First-principles data

gaseous tris(acetylacetonato)indium (In(acac)3), O atom (bonded to C and In; one of 6 alike), isolated molecule by HSE06 ΔSCF on r2SCAN+rVV10 geometries (remark: its lab check passed, but lacked some of these elements) -> vacuum-referenced O 1s core-level binding energy calibrated against one experimental peak 536.72 eV, shift in O 1s core ionisation energy relative to oxygen attached to 2 H in H2O gas -3.18 eV
hydrogen-terminated silicon (100)-(2×1) with singly capped dimer atoms and 0.8 × 10¹⁴ cm⁻² of chlorine in place of hydrogen, recoil ejection of SiCl from the surface, COM kick to SiCl along the outward normal, 3 Si-Si bonds to slab, group's Si at depth 1.94 Å from topmost atom, A_cell = 1.18 nm², T = 0 K by r2SCAN molecular dynamics (remark: this method missed its lab check on differences between elements' cohesive energies; the threshold for a recoil of one of its atoms alone could be quite different) -> threshold recoil energy Eth 9.48 eV, threshold recoil energy normalized to the frozen-atom removal energy 1.48
RuSi (Pm-3m), randomly placed interstitial O atoms, 11.8 per 100 lattice sites by PBEsol (remark: many defects may have changed form on relaxing; a cell changed shape, which a film might not allow) -> typical O–O NN distance 2.80 angstrom, typical interatomic distance from oxygen to the closest ruthenium atom 2.10 angstrom, typical interatomic distance from oxygen to the closest silicon atom 1.75 angstrom, typical Ru–Ru NN distance 2.84 angstrom, typical interatomic distance from ruthenium to the closest silicon atom 2.37 angstrom, typical Si–Si NN distance 2.79 angstrom
rutile SnO2 (P42/mnm), F on O's site next to Ga on Sn's site, charge 0, atom: Ga with 5 O at 1.91 to 2.00 Å and 1 F at 2.29 Å, part of the defect by r2SCAN ΔSCF (remark: such values missed their lab check, which had only other elements) -> Ga 2p core-level binding energy shift relative to substitutional Ga on the Sn site in charge state -1 0.71 eV, initial-state contribution to the Ga 2p core-level shift relative to substitutional Ga on the Sn site in charge state -1 0.71 eV, final-state relaxation contribution to the Ga 2p BE shift (reference: Ga on the Sn sublattice at charge -1) 0.00 eV
aminated monoclinic HfO2(001), with 3.8 bridging NH2 and 3.8 bridging OH per nm², etch step *Hf + *OH + HF(g) + H2O(g) → *Hf-F + H2O(g) + H2O(g) (HF turning OH into H2O, with H2O as the proton's relay), 1.06 nm² cell by r2SCAN+rVV10 (remark: other bonds change too; the surface is metastable, as it has a lower form) -> difference in zero-point vibrational energy between the separated products and the separated reactants 0.00 eV
NiSi (Pnma, No. 62), Cl_i center, most stable site, Cl takes a site of Si and pushes that atom out, Cl next to 6 Ni and 3 Si, one Si atom moved from its own site to a site of Ni, host Ni displaced off the lattice sites, Cl taken from HCl with release of H2 by r2SCAN+rVV10 on rescaled r2SCAN geometries (remark: not checked against measurements; the small cell strains the interstitial, raising its energy) -> dissolution energy neglecting zero-point vibrations 5.54 eV, solution energy with zero-point vibrational energy (ZPVE) evaluated at the r2SCAN level 5.52 eV
a-Hf2Si2O5N2, reaction Si-N + HF → Si-F + H-N of one molecule with one Si-N bond, at one 1.69 Å bond picked for a low transition state, with the attacked Si bonded to 3 O and 1 N, and the leaving N to 1 Si and 3 Hf at angles of 95°, 97° and 138° to the bond, in the product by r2SCAN+rVV10 (remark: a learned potential made the glass; other bonds change too; the molecule falls apart with no barrier; the attacked bond doesn't fully break) -> internuclear distance r between the attacked silicon and the leaving nitrogen 1.75 angstrom, r(Si_attacked–F_molecule) 1.81 angstrom, separation between the incoming molecule's F and the transferred H 2.24 angstrom, N(leaving)–H(transferred) distance 1.04 angstrom
InP(110) clean surface, reaction Ga(C2H5)3(g) → Ga(C2H5)2* + C2H5* (dissociative adsorption; Ga(C2H5)2 goes to the P atom and C2H5 to the In atom) at two top atoms that surface each other across a trough (bare In and bare P), slab model with a 1.47 nm² lateral cell by rev-vdW-DF2//r2SCAN+rVV10 (remark: r2SCAN+rVV10 missed its lab check on barriers) -> activation energy with respect to the adsorbed reactant 0.18 eV, apparent activation energy (TS relative to the separated reactants) -1.12 eV, backward reaction barrier 0.06 eV
amorphous Ga2O3, Ga atom (bonded to 4 O; to 5 O without the defect; 3.80 Å from the defect) at interstitial H (charge -1; as H on metal; nearest metals Ga at 1.5 Å, Ga at 2.9 Å, Ga at 2.9 Å, Ga at 3.0 Å and Ga at 3.3 Å) by r2SCAN (remark: not checked against measurements; a learned potential made the glass; usually not the lowest form at this charge; without the cell's charged background, about 0.2 eV higher per unit of positive charge; with the core hole its sign may differ) -> initial-state Ga 1s core-level binding energy shift relative to the Ga average in the defect-free film -0.26 eV, Ga 1s binding energy shift in the initial-state approximation, relative to the same atom without the defect -0.16 eV
free-standing 1T-ZrS2 monolayer with Cr at the Zr site by r2SCAN+rVV10 (remark: depends on the cell's size; one charge is never the lowest in HSE06 (negative U); such values missed their lab check) -> (+1/0) charge transition level above the VBM -0.02 eV, (+1/0) charge transition level below the CBM 1.55 eV, ε(+1/0) vs. vacuum -6.82 eV
a-InGaZnO4 (low density, 4.75 g/cc), Zn atom (bonded to 3 O; 3.50 Å from the defect) at an O vacancy (charge 0; the missing O was bonded to 1 In and 2 Ga; nearest metals Ga at 1.5 Å, In at 1.9 Å, Ga at 2.7 Å, Zn at 3.2 Å and Zn at 3.3 Å) by HSE06 on r2SCAN geometries (remark: such values missed their lab check; a learned potential made the glass) -> nuclear quadrupole coupling constant C_Q of ⁶⁷Zn 53.9 MHz
isolated Fe atom on suspended pristine bilayer SiO2 (hexagonal), at the highest point of the minimum-energy path through the sheet by r2SCAN+rVV10 -> energy cost of deforming the sheet 0.17 eV
the gas-phase reaction BH2(NMe2) → BH3 + MeN=CH2 by ωB97M-V -> absolute value of the TS imaginary frequency 292 cm-1, breaking C-H bond length in the transition state 2.147 angstrom, breaking B-N bond length in the transition state 1.788 angstrom, B···H separation in the TS structure for the nascent bond 1.223 angstrom
second transition state in the aqueous cleavage of the Si-N bond of Si(OH)3-NHSiH3 (a cluster model of silicon nitride) by F⁻, no further explicit waters, etchant at 1 mol/L, associative path; at this point: Si-N breaks and H transfer by ωB97M-V/SMD//B3LYP-D4 -> Wiberg bond index (WBI) for the Si-N bond to the departing group 0.15, IAO atomic charge at the Si centre 1.96 e, intrinsic atomic orbital (IAO) charge of the departing nitrogen -1.25 e
reactant complex of the gas-phase reaction MoH2Cp2 + Si(OSiH3)3 → MoHCp2 + SiH(OSiH3)3, doublet; second reactant: a molecular model of an E′ centre, which is a threefold Si with an unpaired electron; surface modeled: silica by ωB97X-D3(BJ) -> entropy difference ΔS vs. free reactants (298 K, 1 bar) -209.6 J/(mol K), length of the additional Mo-Si bond between the two reactants 2.42 angstrom, Mo-Si Mayer bond order (extra bond between the reactants) 0.84, length of the additional H-Si bond between the two reactants 2.01 angstrom, H-Si Mayer bond order (extra bond between the reactants) 0.18, Hirshfeld charge of the first reactant fragment 0.25 e
polar orthorhombic (Pca21) ZrO2 with Al on 6.25% of the cation sites and compensating vacancies on 1.56% of the O sites, (001) film at -3% biaxial strain, one quasi-random Zr30Al2O63 cell, single domain, axis 1 the long one and 3 along the polarization as counted from fluorite by PBEsol (remark: not checked against measurements) -> piezoelectric stress constant e31 0.12 C/m², piezoelectric stress constant e32 -1.78 C/m², piezoelectric stress constant e15 0.11 C/m², piezoelectric stress constant e24 1.14 C/m²